Within PBE, BAl<sub>5</sub>N<sub>6</sub> (space group R32) is found to have an atomic volume of 9.8 A^3/atom.
Within revPBE, InAl<sub>2</sub>GaS<sub>6</sub> (space group R3) (+1.2% biaxial strain in the (11-20) plane) is found to have a harmonic mean of the directional hole effective masses of 0.636 m_0.
Within PET-OMAD-S (machine-learned potential), SnPbGe<sub>2</sub> (space group Pmm2) is found to have an atomic volume of 30.0 A^3/atom.
antifluorite Na2Se (space group Fm-3m) was studied in PBEsol, where its lowest Γ-point phonon frequency excluding acoustic modes (imaginary reported as negative) equals 158.5 cm^-1.
Within rigid-ion Morse (force field), Mg<sub>2</sub>GeSiO<sub>6</sub> (space group R3) (R3 order with 75% unlike pairs) is found to have an atomic volume of 9.5 A^3/atom.
Within SevenNet-0 (machine-learned potential), Hg<sub>3</sub>S<sub>2</sub>Te (space group P3m1) is found to have a C<sub>44</sub> of 6.90 GPa, a Poisson's ratio ν<sub>H</sub> in the Hill approximation of 0.397, a v<sub>L</sub> (polycrystal) of 2.665 km s⁻¹, a transverse elastic wave velocity in the polycrystal of 1.103 km s⁻¹ and a θ<sub>D</sub> from the mean sound velocity of 119.3 K.
ordered Mg<sub>0.5</sub>Zn<sub>0.5</sub>Se (space group P3m1) was studied in PBEsol, where its atomic volume equals 24.2 A^3/atom.
PbGeAs2 (space group R3m) was studied in revPBE+D3(BJ), where its C<sub>44</sub> equals -14.59 GPa.
CuMnS<sub>2</sub> (space group R-3m) was studied in LAK (remark: not the ground state), where its magnetization M equals 1.00 μB per atom.
Bi (space group Pmma) (started as Pmma) was studied in r2SCAN+D3(BJ), where its average Fermi velocity equals 16.01 10⁵ m/s.
SnGeSSe (space group Pmc21) (+1% biaxial strain in the (001) plane) was studied in rev-vdW-DF2, where its atomic volume equals 24.5 A^3/atom.
ordered GeS<sub>0.5</sub>Se<sub>0.5</sub> (space group Pmn2<sub>1</sub>) was studied in r2SCAN, where its harmonic mean of the directional hole effective masses equals 0.295 m_0.